According to r2SCAN+rVV10 with HSE06 band edges, a silicon-for-antimony substitution in Ag3SbSe2S2 [C2] (Δμ at the growth limit of lowest defect ΔH_f) (remark: further charges may be stable) has a formation energy (E_F = E_g/2) of 0.59 eV.

According to r2SCAN+rVV10 with HSE06 band edges, C vacancy in AgC6F5 [Cmcm] (site 4c at 0 0.4 0.25, in the growth that favours it most) (remark: further charges may be stable) has a formation energy (E_F = E_g/2) of 2.45 eV.

According to r2SCAN with HSE06 band edges, C on As's site in chalcopyrite CdSiAs2 [I-42d] (in the growth that favours it most) has a formation energy (E_F = E_g/2) of 2.10 eV.

According to r2SCAN+rVV10 with HSE06 band edges, an interstitial hydrogen atom in Sr3AlAs3 [Cmce] (Δμ at the growth limit of lowest defect ΔH_f) has a formation energy (E_F = E_g/2) of 1.20 eV.

According to r2SCAN with HSE06 band edges, a phosphorus-for-silicon substitution in wadeite (K2ZrSi3O9) (Δμ at the growth limit of lowest defect ΔH_f) (remark: further charges may be stable) has a formation energy (E_F = E_g/2) of -0.20 eV.

At the r2SCAN with HSE06 band edges level, an iron-for-zinc substitution in Zn3InGaO6 [R3m] (Wyck. 3a, frac. coords. 0 0 0.12, most defect-favoring growth limit) (remark: further charges may be stable) shows a formation energy (E_F = E_g/2) of -0.99 eV.

According to r2SCAN with HSE06 band edges, Mg on Na's site in Na4CdU3N8 [R-3m] (site 3a at 0 0 0, in equilibrium with the phases into which the crystal would decompose) (remark: further charges may be stable) has a formation energy (E_F = E_g/2) of 0.29 eV.

According to r2SCAN+rVV10 with HSE06 band edges, interstitial zirconium in 1T-zirconium(IV) sulfide [P-3m1] (Δμ at the growth limit of lowest defect ΔH_f) (remark: further charges may be stable) has a formation energy (E_F = E_g/2) of -0.96 eV.